First-principles data

Task: estimate the vdW-DF-cx result for GeHfO8SiSn in Imm2 (remark: doubtful: it includes the strain energy of another functional's geometry).
Answer: energy of mixing from Sn2SiGeO8 and Hf2SiGeO8 in the Immm structure 9.798 meV/atom